{"compound": "PtTl2F6", "space_group": "Fm-3m, No. 225", "method": "TASK", "theoretical energy gap [eV]": 3.36}
{"compound": "WHfN2", "space_group": "P-6m2, No. 187", "method": "HSE06", "theoretical energy gap [eV]": 0.00}
{"compound": "HfO2", "space_group": "P42/nmc", "system": "at 2.5 GPa", "method": "r2SCAN", "(V − V0)/V0 [%]": -1.198}
{"compound": "TiMoRu2", "space_group": "Cmcm", "system": "on the lattice of TiTaRu2", "method": "r2SCAN", "mean NN distance [Å]": 2.615, "average distance from the Mo site to its 8 nearest neighbors [Å]": 2.736}
{"compound": "K3NaN4F2", "space_group": "Cm", "method": "optB88-vdW", "cell volume per atom [A^3/atom]": 16.7}
{"compound": "GaBr2I", "space_group": "P-1, No. 2", "method": "BEEF-vdW", "lowest optical phonon frequency at Γ (imaginary shown as negative) [cm-1]": 22.69}
{"compound": "Lu2Zr2S7", "space_group": "Fd-3m", "method": "revPBE0", "theoretical energy gap [eV]": 2.06}
{"compound": "MoW2Nb", "space_group": "F-43m, No. 216", "method": "HSE06", "theoretical energy gap [eV]": 0.00}
{"compound": "NbPd2", "space_group": "Immm", "system": "-2% biaxial strain in the (100) plane", "method": "optB88-vdW", "theoretical energy gap [eV]": 0.00}
{"compound": "Cd4Mo", "space_group": "Im-3m, No. 229", "method": "WC", "lowest optical phonon frequency at Γ (imaginary shown as negative) [cm-1]": -37.56}
{"compound": "W4TiTa3", "space_group": "P4/mmm, No. 123", "method": "WC", "theoretical energy gap [eV]": 0.00}
{"compound": "YSc2N3", "space_group": "Cmcm, No. 63", "system": "at the lattice parameters of Sc2InN3", "method": "HISS+SOC", "theoretical minimum direct band gap [eV]": 1.434}
{"compound": "RbTaF6", "space_group": "Fm-3m", "method": "PET-OMat-S (machine-learned potential)", "cell volume per atom [A^3/atom]": 26.8}
{"compound": "In2Sc2YN5", "space_group": "I4/mmm, No. 139", "method": "SevenNet-0 (machine-learned potential)", "VRH shear modulus G [GPa]": 90.12, "VRH Young's modulus [GPa]": 231.3, "elastic stiffness c11 [GPa]": 302.9, "elastic stiffness c12 [GPa]": 103.9, "elastic stiffness c13 [GPa]": 123.0, "elastic stiffness c33 [GPa]": 293.2}
{"compound": "Fr2Tl2I3Br", "space_group": "Pm", "system": "-1% uniaxial strain along [001]", "method": "r2SCAN", "cell volume per atom [A^3/atom]": 50.2}
{"compound": "Sn2Au4Mg2CaBa", "space_group": "C222, No. 21", "method": "HSE06", "theoretical energy gap [eV]": 0.00}